Calculated properties

HSE06 run on m-HfO₂, vacancy-La pair (VO–LaHf), O site, CN = 3 (Hf), d_avg = 2.08 Å, M = 0 μB (q = +1), 1 μB (q = 0) (remark: the host also self-traps holes; such values missed their lab check) finished: emission bandwidth at 0 K for hole capture by a center of charge 0 = 0.51 eV
HSE06 run on alpha-Al₂O₃, interstitial Rh (Rhᵢ), M_tot = 2 μ_B at q = +1, M_tot = 1 μ_B at q = 0 (remark: such values missed their lab check) finished: emission bandwidth at 0 K for hole capture by a center of charge 0 = 0.65 eV
HSE06 run on β-Si₃N₄, Si on the N site (SiN), at the N site with 3 Si neighbors (average distance 1.73 Å), spin moment 1 μB in the 0 charge state and 0 μB in the -1 charge state, with the -1 charge state in a metastable structure (remark: one charge is never the lowest (negative U); such values missed their lab check) finished: photoluminescence linewidth at 0 K for recombination of a conduction-band electron with the defect in charge state 0 = 0.59 eV, emission bandwidth at 0 K for hole capture by a center of charge -1 = 0.58 eV
HISS run on 4H-SiC, interstitial Au (Auᵢ), N↑ − N↓ equivalent to 1 μB at q = 0 and 0 μB at q = -1, higher-lying local minimum at q = 0 (remark: one charge is never the lowest (negative U); such values missed their lab check) finished: photoluminescence linewidth at 0 K for recombination of a conduction-band electron with the defect in charge state 0 = 0.36 eV, emission bandwidth at 0 K for hole capture by a center of charge -1 = 0.39 eV
HISS run on diamond-cubic Ge (Fd-3m), Os on Ge's site, net spin 0 μB at charge 0 and 1 μB at charge -1 (remark: such values missed their lab check) finished: emission bandwidth at 0 K for hole capture by a center of charge -1 = 0.09 eV
HSE06 run on Si-I, Zn-C pair (ZnSi–CSi), M_tot = 2 μ_B at q = 0, M_tot = 1 μ_B at q = -1 (remark: the spin is unsure; such values missed their lab check) finished: photoluminescence linewidth at 0 K for recombination of a conduction-band electron with the defect in charge state 0 = 0.15 eV, emission bandwidth at 0 K for hole capture by a center of charge -1 = 0.13 eV
DD-r2SCAN run on ZnGaInO₄ (P2/m), Ag on the Ga site (AgGa), ordered-cation model, N↑ − N↓ equivalent to 0 μB at q = 0 and 1 μB at q = -1 (remark: such values missed their lab check) finished: photoluminescence linewidth at 0 K for recombination of a conduction-band electron with the defect in charge state 0 = 0.55 eV, emission bandwidth at 0 K for hole capture by a center of charge -1 = 0.48 eV
HSE06 run on α-quartz SiO₂, Cd on the Si site (CdSi), M_tot = 1 μ_B at q = +1, M_tot = 0 μ_B at q = 0 (remark: it has rearranged away from the named sites; the same atoms are lower as another defect; such values missed their lab check) finished: photoluminescence linewidth at 0 K for recombination of a conduction-band electron with the defect in charge state +1 = 0.61 eV
HSE06 run on C (Fd-3m), Hf on C's site, net spin 1 μB at charge +1 and 0 μB at charge 0 (remark: such values missed their lab check) finished: photoluminescence linewidth at 0 K for recombination of a conduction-band electron with the defect in charge state +1 = 0.24 eV
HISS run on monoclinic Ga₂O₃, As on the O site (AsO), at the O site with 3 Ga neighbors (average distance 1.87 Å), spin moment 1 μB in the +2 charge state and 0 μB in the +1 charge state, with the +2 charge state in a metastable structure (remark: one charge is never the lowest (negative U); such values missed their lab check) finished: photoluminescence linewidth at 0 K for recombination of a conduction-band electron with the defect in charge state +2 = 0.58 eV
HISS run on wurtzite GaN (P63mc), interstitial Mo, net spin 2 μB at charge +2 and 1 μB at charge +1 (remark: such values missed their lab check) finished: photoluminescence linewidth at 0 K for recombination of a conduction-band electron with the defect in charge state +2 = 0.33 eV